When CuMn4O8 (space group R-3m) is calculated with PET-OMat-S (machine-learned potential) (remark: without LO-TO splitting), the top optical phonon is 567 cm-1.
We ran PBE+U on La2CdVO6 (space group P21/c) and found that its largest spin moment on one atom is 1.000 μB.
We ran PBE+D3(BJ) on Hf2VS6 (space group C2/m) (biaxial ε∥ = +3.6%, (010) plane) and found that its net moment is 0.11 μB/atom.
When ZrTiSi4 (space group C2/m) (biaxial ε∥ = -1.6%, (100) plane) is calculated with PBEsol, the density of states within about 0.4 eV of the Fermi level is 0.259 states/eV per atom, the energy relative to the unstrained cell is 8.222 meV/atom and the mean in-plane stress, positive in tension is -5.491 GPa.
When InAlO3 (space group R3c) is calculated with PBE0@PBE, the theoretical smallest direct gap is 4.751 eV.
We ran LDA on NiSi2 (space group Fm-3m) and found that its elastic constant C44 is 78.46 GPa.
When Ni2GeSi (space group Pmc21) (biaxial ε∥ = +1.5%, (001) plane) is calculated with PET-MAD-S 1.6 (machine-learned potential), the volume is 12.8 Å³/atom.
We ran PW91 on Ta2Nb5C7 (space group C2/m) (C2/m order with 38% unlike pairs) and found that its density of states within about 0.4 eV of the Fermi level is 0.350 states/eV per atom.
When Sc2CrFeO6 (space group R3) is calculated with rev-vdW-DF2+U, the hole mass (harmonic mean over directions) is 2.987 m_e and the largest spin moment on one atom is 4.273 μB.
When Co4NiAl5 (space group P4/m) is calculated with PW91, the density of states within about 0.2 eV of the Fermi level is 0.560 states/eV per atom, the spin polarisation near the Fermi level is 26.16 % and the largest spin moment on one atom is 0.248 μB.
We ran PBEsol on Sc2BAl3N6 (space group Cm) and found that its mean distance from the B site to its 4 nearest neighbours is 1.811 Å.
We ran revPBE on Sc2InN3 (space group P-3m1) (at 3 GPa) and found that its volume is 12.1 Å³/atom.